DFT results

compound; space group; system; functional; remark; result
tetragonal Co3Pd5; P4/mmm; -; LDA; -; "density of electronic states g(E) within roughly 0.2 eV on either side of the Fermi level 1.045 states/eV per atom; degree of spin polarisation around EF -67.73 %; G_VRH 99.91 GPa; polycrystalline Young's modulus (Hill) 262.1 GPa; elastic stiffness c11 396.6 GPa; elastic stiffness c12 113.2 GPa"
orthorhombic PbCuPt2O6; Cmmm; -; LDA; doubtful: the average over energy may be far from the value at the Fermi level itself, and can even change the other way; density of electronic states g(E) within roughly 0.2 eV on either side of the Fermi level 0.619 states/eV per atom
cubic Ce3FeIn; Pm-3m; -; r2SCAN; -; "density of electronic states g(E) within roughly 0.2 eV on either side of the Fermi level 3.371 states/eV per atom; G_VRH 23.59 GPa; polycrystalline Young's modulus (Hill) 63.33 GPa; elastic stiffness c11 83.37 GPa; elastic stiffness c12 58.83 GPa; elastic stiffness c44 36.47 GPa"
rhombohedral KSmS2; R-3m; -; PBEsol+U; -; "density of electronic states g(E) within roughly 0.2 eV on either side of the Fermi level 1.033 states/eV per atom; mean Fermi speed 1.186 10⁵ m/s; degree of spin polarisation around EF 87.55 %; largest on-site spin moment 5.233 μB"
orthorhombic V2FePt5; Cmmm; -; PBEsol; doubtful; "density of electronic states g(E) within roughly 0.2 eV on either side of the Fermi level 0.862 states/eV per atom; degree of spin polarisation around EF -47.89 %; largest on-site spin moment 2.673 μB"
SnPbAs2; R3m; -; r2SCAN+rVV10; -; "density of electronic states g(E) within roughly 0.2 eV on either side of the Fermi level 0.418 states/eV per atom; mean Fermi speed 7.876 10⁵ m/s"
Cr3Si-type triniobium aluminide; -; at 4.5 GPa; HSE06; -; density of electronic states g(E) within roughly 0.2 eV on either side of the Fermi level 1.200 states/eV per atom
rhombohedral TiRuO3; R-3m; -; AM05+U+SOC; -; "density of electronic states g(E) within roughly 0.2 eV on either side of the Fermi level 0.555 states/eV per atom; largest on-site spin moment 0.069 μB; largest magnitude of the atomic orbital moment μL 0.006 μB"
La4RhAg3; Pmm2; -1.5% biaxial strain in the (100) plane; PBEsol; -; "density of electronic states g(E) within roughly 0.2 eV on either side of the Fermi level 0.938 states/eV per atom; E(ε) − E(0) 2.803 meV/atom; mean in-plane stress σ∥ (positive = tensile) -1.052 GPa"
hexagonal UPt2Sn; P6_3/mmc; +2.4% biaxial strain in the (0001) plane, other dimensions held; LDA; -; "density of electronic states g(E) within roughly 0.2 eV on either side of the Fermi level 1.712 states/eV per atom; degree of spin polarisation around EF 42.83 %; largest on-site spin moment 1.101 μB; E(ε) − E(0) 24.34 meV/atom; mean in-plane stress σ∥ (positive = tensile) 7.338 GPa"
tetragonal MnNi2Al5; I4/mmm; -; SOGGA; -; "density of electronic states g(E) within roughly 0.2 eV on either side of the Fermi level 0.334 states/eV per atom; degree of spin polarisation around EF -7.00 %; largest on-site spin moment 2.361 μB; E_MCA (positive: easy axis, negative: easy plane) 0.004 meV/atom; E_MCA/V (easy axis positive) 0.048 MJ/m³; atomic orbital magnetic moment (most magnetic element) 0.013 μB"
tetragonal MnMo7; P4/mmm; -; r2SCAN; -; "density of electronic states g(E) within roughly 0.2 eV on either side of the Fermi level 0.606 states/eV per atom; degree of spin polarisation around EF 14.96 %; largest on-site spin moment 3.256 μB"
tetragonal Bi5SiS4; I4/m; -; LDA; -; density of electronic states g(E) within roughly 0.2 eV on either side of the Fermi level 0.587 states/eV per atom
monoclinic Au5Bi; P2/m; -; r2SCAN; -; density of electronic states g(E) within roughly 0.2 eV on either side of the Fermi level 0.291 states/eV per atom
tetragonal MnIrCoAl; P4/nmm; +2.4% uniaxial strain along [001], other dimensions held; PBEsol; -; "density of electronic states g(E) within roughly 0.2 eV on either side of the Fermi level 0.670 states/eV per atom; degree of spin polarisation around EF 83.40 %; largest on-site spin moment 3.038 μB; atomic orbital magnetic moment (most magnetic element) 0.050 μB; E(ε) − E(0) 6.226 meV/atom; σ (uniaxial, tension positive) 6.665 GPa"
orthorhombic Mn2SeTe; Pmmn; -; rSCAN; not the ground state; "density of electronic states g(E) within roughly 0.2 eV on either side of the Fermi level 0.157 states/eV per atom; degree of spin polarisation around EF 34.48 %; largest on-site spin moment 4.494 μB"
cubic LaMg5; F-43m; -; optB86b-vdW; -; density of electronic states g(E) within roughly 0.2 eV on either side of the Fermi level 0.579 states/eV per atom
MnCuS2; R-3m; on the lattice of MnPdS2; MVS; -; "density of electronic states g(E) within roughly 0.2 eV on either side of the Fermi level 0.446 states/eV per atom; mean Fermi speed 4.504 10⁵ m/s; degree of spin polarisation around EF 17.07 %; largest on-site spin moment 3.156 μB"
cubic PuCo2; Fd-3m; -; PBEsol+SOC; doubtful: the run may have ended in a false, metastable or unconverged electronic or spin state; "density of electronic states g(E) within roughly 0.2 eV on either side of the Fermi level 3.185 states/eV per atom; largest on-site spin moment 0.025 μB"
monoclinic Ge3SiC2; Cm; -; r2SCAN-L; -; density of electronic states g(E) within roughly 0.2 eV on either side of the Fermi level 0.060 states/eV per atom
orthorhombic strontium molybdenum trioxide; -; +2.25% shear strain between [100] and [001]; AM05+U; doubtful; density of electronic states g(E) within roughly 0.2 eV on either side of the Fermi level 0.402 states/eV per atom
tetragonal BaMgCu; P4/nmm; +2% biaxial strain in the (001) plane; HSE12s; -; density of electronic states g(E) within roughly 0.2 eV on either side of the Fermi level 0.693 states/eV per atom
tetragonal HfCrN; P4/nmm; +1% uniaxial strain along [001]; HSE06; -; "density of electronic states g(E) within roughly 0.2 eV on either side of the Fermi level 0.315 states/eV per atom; E(ε) − E(0) 1.518 meV/atom; σ (uniaxial, tension positive) 3.885 GPa"
Mo3PtB4; Pmmm; -; OFR2; -; density of electronic states g(E) within roughly 0.2 eV on either side of the Fermi level 0.480 states/eV per atom
monoclinic CrPtPdNi; P2/m; -; WC; not the ground state; "density of electronic states g(E) within roughly 0.2 eV on either side of the Fermi level 1.373 states/eV per atom; mean Fermi speed 2.670 10⁵ m/s; degree of spin polarisation around EF 39.86 %; largest on-site spin moment 2.846 μB"
tetragonal Lu2ScO2; I4/mmm; on the lattice of Lu2BiO2; PBEsol; -; "density of electronic states g(E) within roughly 0.2 eV on either side of the Fermi level 1.151 states/eV per atom; elastic stiffness c11 131.6 GPa; elastic stiffness c12 83.41 GPa; elastic stiffness c13 49.43 GPa; elastic stiffness c33 35.22 GPa; elastic stiffness c44 38.67 GPa"
AgCu2GaTe4; I-42m; +1% biaxial strain in the (001) plane; AM05; -; density of electronic states g(E) within roughly 0.2 eV on either side of the Fermi level 0.610 states/eV per atom
Sr2Cu2Al; R-3m; +2.4% biaxial strain in the (0001) plane; HSE06; -; density of electronic states g(E) within roughly 0.2 eV on either side of the Fermi level 0.522 states/eV per atom
rhombohedral Hf4TiC5; R-3m; -; LDA; -; density of electronic states g(E) within roughly 0.2 eV on either side of the Fermi level 0.153 states/eV per atom
tetragonal CoNi2Ge; P4/mmm; -; WC; -; "density of electronic states g(E) within roughly 0.2 eV on either side of the Fermi level 0.894 states/eV per atom; mean Fermi speed 1.643 10⁵ m/s; degree of spin polarisation around EF -41.35 %; largest on-site spin moment 0.611 μB"
cubic TiScO3; Pm-3m; -; PBEsol; -; density of electronic states g(E) within roughly 0.2 eV on either side of the Fermi level 0.528 states/eV per atom
orthorhombic Sc2PSe; Pmmn; -; HSE06; -; density of electronic states g(E) within roughly 0.2 eV on either side of the Fermi level 0.255 states/eV per atom